## La3SbO7 [No. 63], neutral lanthanum monovacancy (V_{La}) (7-fold site), 44-atom supercell
HISS results
calculated occupied-unoccupied gap: 2.941 eV
total spin magnetic moment of the cell: 3 μB
largest local magnetic moment (spin contribution): 0.911 μB

## Cr3Pd [No. 223]
GGA-PBEsol results
formation enthalpy: 0.20 eV per atom

## Ti3Si2 [No. 127], neutral titanium monovacancy (V_{Ti}) (6-fold site), 30-atom supercell, Ti-rich conditions
HSE06 hybrid DFT results
remark: doubtful: it includes the strain energy of another functional's geometry
defect formation energy: 3.88 eV

## CaCrNiAs2 [No. 119], tungsten dopant on a chromium site (W_{Cr}), 1 out of 5
r2SCAN meta-GGA results
remark: doubtful
electronic density of states near the Fermi level (within about 0.4 eV): 0.387 states/eV per atom
DOS spin polarization near E_F: 65.43 %
total spin magnetic moment of the cell: 10 μB
largest local magnetic moment (spin contribution): 2.916 μB